Si2GeSn [Fmm2], -0.5% uniaxial strain along [010] / PBEsol / volume: 25.2 Å³ per atom
intermetallic AlCu [P4/nmm, no. 129] / PBEsol (remark: without LO-TO splitting) / highest-frequency Γ mode without LO–TO splitting: 359 cm^-1
KRhO2 (potassium rhodium oxide) [R-3m, no. 166] / PBEsol / me*: 1.01 m0
B2 MgAu [Pm-3m] / r²SCAN (remark: without LO-TO splitting) / highest-frequency Γ mode without LO–TO splitting: 199 cm^-1
Pb [Fm-3m, no. 225] / SCAN (remark: doubtful) / electronic DOS in a window of about ±0.4 eV centered on the Fermi energy: 0.535 states/eV per atom
GaSrSiH [P3m1, no. 156], ε_biax = -1% in the (0001) plane / r2SCAN+D3(BJ) / calculated band gap: 0.76 eV
SiC [P63/mmc] / r²SCAN / electronic DOS in a window of about ±0.2 eV centered on the Fermi energy: 0.074 states/eV per atom / energy difference ΔE with respect to the wurtzite phase: 856.7 meV per atom
half-Heusler NiTiGe, pressurized to 3 GPa / PBEsol / cell parameter a: 5.558 angstrom / density: 6.931 g/cm3 / average nearest-neighbor distance ⟨dNN⟩: 2.407 angstrom / shortest Ge–X distance (X in the first shell): 2.407 angstrom / distance from Ge to its farthest first-shell neighbor: 2.407 angstrom / volumetric change: -1.774 % [measured: NiTiGe (NiTiSi type, Pnma) at ambient pressure: density 7.11 g/cm³ (293 K, X-ray density, X-ray diffraction)]